Simulation summary

r2SCAN predicts that Cd2TaNbO7 (Cm) has a median energy of the optical transitions of 8.150 eV and an energy of mixing from Cd2Nb2O7 and Cd2Ta2O7 in the C2/m structure of -0.158 meV/atom.